With r2SCAN meta-GGA, we obtain for K₂FeO₄ (potassium iron oxide) [P3̄m1, trigonal] a highest magnetic moment on any atom of 1.27 Bohr magnetons, a volume magnetization μ0M of 0.00 T and a ferromagnetic stabilization energy relative to the lowest competing magnetic order of -2 meV per magnetic atom.

With r²SCAN+rVV10, we obtain for V5F12 [P-1] a highest magnetic moment on any atom of 2.02 Bohr magnetons, a volume magnetization μ0M of 0.73 T, an abs(P(EF)) of 100 % and a ferromagnetic stabilization energy relative to the lowest competing magnetic order of 17.1 meV per magnetic atom.

With r2SCAN meta-GGA, we obtain for FeAs (iron arsenide) [P4/nmm, tetragonal] a highest magnetic moment on any atom of 2.84 Bohr magnetons, a volume magnetization μ0M of 0.00 T, an abs(P(EF)) of 0.0 % and a ferromagnetic stabilization energy relative to the lowest competing magnetic order of -86.3 meV per magnetic atom. When FeAs (MnP type, Pnma) is measured, the ordered moment is 0.5 μB (for Fe, double helix magnetic order).

Calculations on NbVBC [Cmcm] with r2SCAN meta-GGA yield a highest magnetic moment on any atom of 0.26 Bohr magnetons, a volume magnetization μ0M of 0.10 T, an abs(P(EF)) of 2 % and a ferromagnetic stabilization energy relative to the lowest competing magnetic order of 3 meV per magnetic atom.

Calculations on LiCuMnS₂ (lithium copper manganese sulfide) [P2/m, monoclinic] with HSE06 hybrid DFT yield a highest magnetic moment on any atom of 4.16 Bohr magnetons, a volume magnetization μ0M of 0.00 T and a ferromagnetic stabilization energy relative to the lowest competing magnetic order of -150 meV per magnetic atom.

Calculations on CsFeF₅ (cesium iron fluoride) [Immm, orthorhombic] with r²SCAN+U yield a highest magnetic moment on any atom of 3.24 Bohr magnetons, a volume magnetization μ0M of 0.00 T and a ferromagnetic stabilization energy relative to the lowest competing magnetic order of -86 meV per magnetic atom.

With r²SCAN+U, we obtain for F₄Fe₂MnO₂ [P4₂/mnm, tetragonal] a highest magnetic moment on any atom of 4.04 Bohr magnetons, a volume magnetization μ0M of 0.00 T and a ferromagnetic stabilization energy relative to the lowest competing magnetic order of -150 meV per magnetic atom.

With r2SCAN meta-GGA, we obtain for LiMnCoGe (lithium manganese cobalt germanide) [F4̄3m, cubic] a highest magnetic moment on any atom of 3.48 Bohr magnetons, a volume magnetization μ0M of 0.74 T, an abs(P(EF)) of 89 % and a ferromagnetic stabilization energy relative to the lowest competing magnetic order of 20 meV per magnetic atom.

Calculations on Ba₂ScIrO₆ (barium scandium iridium oxide) [Fm3̄m, cubic] with r2SCAN meta-GGA yield a highest magnetic moment on any atom of 0.82 Bohr magnetons, a volume magnetization μ0M of 0.17 T, an abs(P(EF)) of 100 % and a ferromagnetic stabilization energy relative to the lowest competing magnetic order of 39 meV per magnetic atom.

Calculations on Zr5MnSb3 [P-62m] with r2SCAN meta-GGA yield a highest magnetic moment on any atom of 3.39 Bohr magnetons, a volume magnetization μ0M of 0.00 T, an abs(P(EF)) of 0.0 % and a ferromagnetic stabilization energy relative to the lowest competing magnetic order of -17 meV per magnetic atom.

With GGA-PBE, we obtain for Gd₃CHSe₂ [R3m, rhombohedral] a highest magnetic moment on any atom of 6.89 Bohr magnetons, a volume magnetization μ0M of 0.60 T and a ferromagnetic stabilization energy relative to the lowest competing magnetic order of -4 meV per magnetic atom.

Calculations on Li4Eu3Sb4 [Immm] with r²SCAN+rVV10 yield a highest magnetic moment on any atom of 6.86 Bohr magnetons, a volume magnetization μ0M of 0.90 T, an abs(P(EF)) of 82 % and a ferromagnetic stabilization energy relative to the lowest competing magnetic order of 5 meV per magnetic atom.

With r2SCAN meta-GGA, we obtain for Ni2TeSe [P-6m2] a highest magnetic moment on any atom of 0.91 Bohr magnetons, a volume magnetization μ0M of 0.00 T, an abs(P(EF)) of 0.0 % and a ferromagnetic stabilization energy relative to the lowest competing magnetic order of -58 meV per magnetic atom.

With r2SCAN meta-GGA, we obtain for Na₂NiCoO₄ (sodium nickel cobalt oxide) [P2/m, monoclinic] (remark: the magnetic order is undecided) a highest magnetic moment on any atom of 0.95 Bohr magnetons, a volume magnetization μ0M of 0.15 T, an abs(P(EF)) of 100 % and a ferromagnetic stabilization energy relative to the lowest competing magnetic order of 1 meV per magnetic atom.

Calculations on BrCu₆O₈V [Fm3̄m, cubic] with r2SCAN meta-GGA yield a highest magnetic moment on any atom of 1.57 Bohr magnetons, a volume magnetization μ0M of 0.26 T, an abs(P(EF)) of 100 % and a ferromagnetic stabilization energy relative to the lowest competing magnetic order of -5 meV per magnetic atom.

Calculations on ThCr2Si2-type As₂BaFe₂ with GGA-PBE yield a highest magnetic moment on any atom of 1.89 Bohr magnetons, a volume magnetization μ0M of 0.00 T, an abs(P(EF)) of 0.0 % and a ferromagnetic stabilization energy relative to the lowest competing magnetic order of -66 meV per magnetic atom. Experimentally, it has an ordered moment of 0.87 μB (for Fe).